Compound  Space group  Case  Method  Result
triclinic WNb15In16O48  No. 1  -  r²SCAN+rVV10  ρ 5.19 g cm⁻³; decomposition energy ΔEd (compound minus competing phases) 102 meV/atom; atomisation energy per atom 5.88 eV per atom
Ba2Zn3Ga5  P-4m2  -  r²SCAN+rVV10  net magnetization 0.00 μB per atom
tetragonal IrCeSiN  No. 129  -  DFT (r2SCAN)  shear modulus μ 99 GPa; elastic modulus 246 GPa
trigonal Nb3TeI3Cl4  No. 156  -  rev-vdW-DF2  heat of formation -0.99 eV per atom
Sc2NiSi3  P6/mmm  (10-11) surface, no spin  DFT (r2SCAN)  work function φ 3.53 eV
cubic Ga2In6PtO8  No. 225  -  DFT (r2SCAN)  shear modulus μ 59 GPa; elastic modulus 157 GPa
Zr4N5  C2/m  anion: N  DFT (r2SCAN)  ΔE_rxn for hydrolytic decomposition yielding NH3 -1.55 eV per H₂O
monoclinic Hf4CrCa23O32  No. 10  -  r²SCAN0  theoretical E_gap 4.54 eV
(01-12) trigonal Pt2ScLaGe2 surface  No. 164  -  DFT (r2SCAN)  work function φ 3.30 eV
monoclinic NbTaO4  No. 12  Fe interstitial  r²SCAN, against HSE06's band edges  donor ionisation energy (EC − ED) 0.56 eV; deepest defect transition level, from the nearer of the VBM and CBM 0.27 eV
NbGe  P213  -  DFT (PBEsol)  compression modulus 174 GPa
tetragonal InRu5Hf4  No. 123  -  DFT (r2SCAN)  shear modulus μ 104 GPa; elastic modulus 267 GPa